DFT results

HfN (Fm-3m, #225), substitutional Ca on the Hf site
functional: r2SCAN
Bader charge on Ca: 1.32 e
magnetic moment on the Ca atom: 0 μB
relaxation volume ΔV_rel: 3.4 Å^3
minimum Ca-N distance: 2.34 angstrom